Computed values

We ran r²SCAN ΔSCF on r²SCAN+rVV10 geometries on an O atom (bonded to H and C, and to Ru of the surface) of intact adsorbed HCOOH on bare RuAl(110) (coverage 1.00 per nm²) (remark: its lab check passed, but had no case like this; at best metastable, as a reacted form is lower) and found that its Fermi-referenced O 1s XPS binding energy calibrated to a single measured peak is 533.32 eV.

We ran r²SCAN on an O atom (bonded to 2 In and 2 Ga; 3.01 Å from the defect) at an O vacancy (charge 0; the missing O was bonded to 2 In and 2 Zn; nearest metals In at 1.3 Å, In at 1.8 Å, Zn at 2.3 Å, Zn at 2.7 Å and Ga at 3.5 Å) in a-In–Ga–Zn–O with cation ratio In:Ga:Zn = 2:1:1 (remark: such values missed their lab check; a learned potential made the glass; includes a lasting rearrangement of the glass; the sign means little, as η is near 1) and found that its oxygen-17 quadrupolar coupling C_Q is 2.38 MHz and its EFG asymmetry parameter η is 0.99.

When arsenic at the aluminum position in corundum (aluminum(III) oxide) (charge +1, spin 1/2, about C3 symmetry, nucleus: O with 4 Al at 1.86 to 1.98 Å, 4.17 Å from the atom with the most spin, mean of 3 alike) is calculated with r²SCAN on HSE06 geometries (remark: this charge is never the stable one), the ¹⁷O quadrupolar coupling constant CQ is 2.14 MHz and the spin-up minus spin-down electron count in the atom's Voronoi cell is 0.007 electrons.

When D023 zirconium trialuminide (D023 structure) is calculated with r²SCAN + Boltzmann transport (remark: this method missed its lab check), the electron-phonon resistivity at 295 K along [100] is 8.35 uOhm cm, the phonon-limited electrical resistivity along c at 295 K is 16.4 uOhm cm and the phonon-limited electrical resistivity at 295 K, averaged over directions is 9.99 uOhm cm.

We ran optB88-vdW//rev-vdW-DF2 on the surface step SiIOC(CH3)(CHC(CH3)(O))* → acac* + SiI* on the Ni/Si-terminated NiSi(111) surface (acac: acetylacetonate) (remark: the same calculation in rev-vdW-DF2 missed its lab check; the barrier may be too low, as DFT didn't follow the whole path) and found that its Ea from the adsorbed reactant is 0.56 eV.

When tetragonal (P42/nmc) Hf0.5Zr0.5O2 with Se on 3.12% of the anion sites (stress-free, one quasi-random Hf16Zr16O62Se2 cell) is calculated with HSE06 (remark: not checked against measurements; the tetragonal cell is distorted, and is tetragonal only on average), the short lattice constant of the pseudocubic cell is 5.130 Å, the intermediate pseudo-cubic cell parameter is 5.149 Å and the longest pseudocubic axis is 5.308 Å.

When vacant O site in amorphous In–Ga oxide (In:Ga = 1:1) (Fermi level at the conduction band minimum, against ½O2) is calculated with DD-PBE0 (remark: a learned potential made the glass; not checked against measurements; some of its traps are shallow in r2SCAN, and may ionise in a larger cell), the site-to-site standard deviation of the formation energy in charge state 0 is 0.48 eV.

When an N dangling bond (backed by three Ga) near the interface of SiO2 on the polar faces of GaN (0.8 Å into the GaN from interface 2, the N face, (000-1), of GaN against SiO2, total charge 0, reaction: N• + H2 → N-H + H) is calculated with RPBE (remark: one path at one site in one model; no saddle lies above both ends; not checked against measurements), the reverse barrier is 0.55 eV.

We ran RPBE on rescaled rev-vdW-DF2 geometries on subsurface B (interstitial) at stepped Mo(321) (1.8 B atoms/nm², most stable site 2.15 to 4.3 Å deep) (remark: the same calculation in rev-vdW-DF2 missed its lab check on pure metals) and found that its ΔE_abs for BH3(g) → B(abs) + 3/2 H2(g) (negative if exothermic) is 0.55 eV and its energy difference ΔE with respect to B at the surface adsorption site is 1.56 eV.

When AlN (wurtzite) ((0001) film at +3% biaxial strain) is calculated with GGA-PBEsol (remark: not checked against measurements), the lattice constant a is 3.206 Å and the c lattice parameter is 4.883 Å.

We ran CCSD(T)//PBE0-D3(BJ) on the gas-phase reaction [InBr3]2 → 2 InBr3 and found that its ΔH_diss at 298 K is 113.7 kJ mol⁻¹.

We ran r²SCAN+rVV10 on the etch step (*C)3Si(OH) + HBr(g) → (*C)3SiBr + H2O(g) (HBr replacing OH) on 4H-SiC(0001), with one OH on each top Si atom (0.98 nm² cell) (remark: on the hexagonally stacked one of this polytype's two terraces; the saddle covers only a later part of the step; the saddle may be that of another motion; charges from the smooth valence density) and found that its atoms-in-molecules charge on the reacting silicon atom in the transition structure is 2.65 e, its atoms-in-molecules charge on the reacting oxygen atom in the transition structure is -1.32 e, its atoms-in-molecules charge on the reacting bromine atom in the transition structure is -0.69 e and its atoms-in-molecules charge on the reacting hydrogen atom in the transition structure is 0.65 e.